Within r2SCAN, 73.9Al₂O₃·26.1ZrO₂ glass (remark: a learned potential made the glass) is found to have a static dielectric constant of 11.0.
39.9La₂O₃·60.1MgO glass was studied in r2SCAN (remark: a learned potential made the glass), where its static dielectric constant equals 21.4.